{"formula": "water attack on the SiN_x model cluster Si(NHSiH3)2(OH)-NHSiH3 in the aqueous phase with rupture of the Si–N bond", "case": "3 further explicit waters, in pure water, direct path with no adduct", "xc": "DLPNO-CCSD(T)/CBS//B3LYP-D4 plus ωB97M-V/SMD solvation", "remark": "this method missed its lab check; ωB97M-V's Si-N barriers are far below those from measured etch rates", "Gibbs energy barrier at 25 °C (largest rise from the reactants or any minimum reached first) [kJ/mol]": 111.1, "log10 of the Eyring rate per bond in s⁻¹ (25 °C, in pure water)": -6.7}
{"formula": "Ni grown pseudomorphically on Al(110)", "case": "3 monolayers", "xc": "r2SCAN+rVV10", "remark": "two layers have merged into one denser, buckled layer; includes a change of the substrate itself; a form with a torn or sheared substrate is lower", "work function [eV]": 4.61, "shortest distance from the first layer to substrate Al [Å]": 2.31, "magnitude of the top layer's Hirshfeld spin moment per atom [μB]": 0.98, "top layer's d-band centre relative to the Fermi level [eV]": -1.86}
{"formula": "gas-phase dissociation SnH2(NH2)⁺ → SnH2⁺ (as loosely held pieces) + NH2", "xc": "ωB97M-V//ωB97X-D3(BJ)", "remark": "not checked against measurements", "dissociation energy at 0 K [eV]": 2.89}
{"formula": "a-InGaO (In:Ga = 3:1)", "case": "O atom (neighbours In at 2.11 Å (which has 4 O), In at 2.19 Å (6 O), In at 2.27 Å (6 O), In at 2.45 Å (5 O); 2.59 Å from the defect) at an O vacancy (charge +2; the missing O was bonded to 3 In; nearest metals In at 2.3 Å, In at 2.5 Å, In at 2.6 Å, In at 2.6 Å and Ga at 3.5 Å), 1 eV broadening, energy scale calibrated to ZnO's measured peak", "xc": "LAK with a full core hole on r2SCAN geometries", "remark": "not checked against measurements; a learned potential made the glass", "peak cross-section of the O K-edge absorption (1st of 3 peaks) [Mb]": 0.94, "peak cross-section of the O K-edge absorption (2nd of 3 peaks) [Mb]": 0.67, "peak cross-section of the O K-edge absorption (3rd of 3 peaks) [Mb]": 0.56}
{"formula": "the gas-phase reaction ZrF(OMe)3 → Zr(OMe)3 + F", "xc": "CCSD(T)//PBE0-D3(BJ)", "remark": "not checked against measurements", "bond dissociation enthalpy at 298 K [kJ/mol]": 642.9}
{"formula": "gas-phase DEA reaction TeI2 + e⁻ → TeI⁻ + I", "xc": "CCSD(T)//ωB97X-D3(BJ)", "remark": "not checked against measurements", "thermochemical threshold energy at 0 K [eV]": -0.92}
{"formula": "self-trapped holes (a peroxide at charge +2) in amorphous In2O3", "case": "on atoms within a few Å of an O site at the top of the valence band, originally bonded to In at 2.05 Å, In at 2.07 Å, In at 2.08 Å, Fermi level at the conduction band minimum, against the perfect film", "xc": "HSE06 (relaxed in HSE06)", "remark": "a learned potential made the glass; not checked against measurements, and a related check on crystals missed; one site in one model; includes a lasting rearrangement of the glass", "formation energy (charge +2) [eV]": 2.22, "formation energy (charge +1) [eV]": 1.38}
{"formula": "the gas-phase ion-pair formation e⁻ + SnCl4(NHMe2) → SnCl3(NHMe2)⁺ + Cl⁻ + e⁻", "xc": "ωB97M-V//ωB97X-D3(BJ)", "remark": "not checked against measurements", "thermochemical threshold energy at 0 K [eV]": 6.48}
{"formula": "an O vacancy with added H near the interface of amorphous SiO2 on amorphous InGaZnO4", "case": "0.3 Å into the amorphous SiO2 from interface 1", "xc": "r²SCAN", "remark": "one site in one model; a nearby site is lower; a lower state of another sort isn't counted; not checked against measurements", "binding energy (positive if bound) relative to interstitial H 4.1 Å into the amorphous SiO2 (Fermi level at the CBM of amorphous InGaZnO4) [eV]": 1.28}
{"formula": "amorphous oxide with a metal composition of In:Ga:Zn = 3:1:1", "case": "In atom (bonded to 6 O; 3.11 Å from the defect) at interstitial H (charge +1; as a hydroxyl; nearest metals In at 2.6 Å, In at 2.7 Å, Zn at 2.9 Å, In at 2.9 Å and In at 3.1 Å)", "xc": "LAK on r2SCAN geometries", "remark": "such values missed their lab check, which had only other elements; a learned potential made the glass", "quadrupole coupling C_Q of ¹¹⁵In [MHz]": 250}
{"formula": "an isolated pair of neutral N and Sc atoms", "case": "lowest electronic state found, spin-unrestricted", "xc": "scalar-relativistic CCSD(T)", "remark": "unlike r2SCAN's", "net number of unpaired spins (0.4 Å apart)": 2, "net number of unpaired spins (0.45 Å apart)": 2}
{"formula": "BuSH adsorbed on Si0.5Ge0.5(100)-(2×1), with one H on each dimer atom", "case": "coverage 0.82 per nm², intact", "xc": "rev-vdW-DF2//r2SCAN+rVV10", "remark": "not checked against measurements; one random arrangement of the alloy", "adsorption energy (negative if bound) [eV]": -0.38}